## ordered Sc₀.₅Ga₀.₅YN₂ (Cmmm)
HLE17 results
effective mass of electrons: 0.34 mₑ

## CdSnAsSb (R3m)
HSE06 results
theoretical energy gap: 0.00 eV

## TiZr2MoN4 (P3m1), on the lattice of TiNb2MoN4
HSEsol results
mean density of states in a window of roughly ±0.2 eV centred on EF: 0.191 states/eV per atom
spin polarization near the Fermi level: -12.06 %
highest spin magnetic moment among all atomic sites: 0.452 Bohr magnetons

## As1 Zr2 (P6̄2m)
PBEsol results
formation energy from the elements: -0.97 eV/atom

## C6 Ge1 Si5 (P3m1)
HSE06 results
theoretical smallest direct gap: 4.118 eV

## 1T-manganese diselenide
PBEsol+DMFT results
max. long-lived d moment (PM state): 3.105 Bohr magnetons
largest instantaneous d-electron local moment: 3.350 Bohr magnetons

## In1 O2 Sb1 (R3̄m)
HSE06 results
formation energy from the elements: -1.14 eV/atom

## Ir1 Mg2 Pd1 (Fm3̄m)
r2SCAN results
electron-phonon mass enhancement parameter λ: 0.125
electron MFP at 300 K: 33.44 nm